## free-standing HfO2 slab (parent phase: tetragonal P42/nmc, orientation: (101), cation layers: 6), orientation indexed to a 3.6 × 3.6 × 5.2 Å cell, each surface covered with 2 H2O, 2 substitutional Gd at Hf sites with 1 vacant O site in each 45 Å² lateral cell, dopants in the middle of the slab
r2SCAN+rVV10 results
remark: not checked against measurements; the doped film is only metastable
mean effective coordination number (ECoN) of Gd: 7.65
average length of the bonds formed by gadolinium: 2.352 Å
mean Gd Bader charge: 2.13 e
Gd–Gd nearest-neighbour separation: 3.72 Å
nearest oxygen vacancy–gadolinium distance: 4.06 Å
average change in host bond vectors far from the dopant sites: 0.14 Å